[PBEsol] La₃PtTe₂ (I4/mmm): D(E) averaged from about 0.2 eV below to about 0.2 eV above E_F = 1.004 states/eV per atom, shear modulus (VRH average) = 26.67 GPa, VRH Young's modulus = 70.05 GPa, elastic modulus C11 = 84.20 GPa, elastic modulus C12 = 61.97 GPa, elastic modulus C13 = 33.45 GPa
[EV93] BaMnSe₃Zn (Cmcm), Sb_Se center (6-fold site), sublattice concentration 1/18 (remark: not the ground state): total spin magnetic moment of the cell = 29 μB, maximum atom-resolved spin moment = 4.395 μB
[MACE-MPA-0 (machine-learned potential)] BaMg₂Si₂ (I4/mmm), (100) face, t_film = 13.8 Å: specific surface energy = 0.8 J/m²
[HSE06] CuLuO₂ (R-3m), (11-20) face, t_film = 6.8 Å: CBM depth below vacuum = 1.7 eV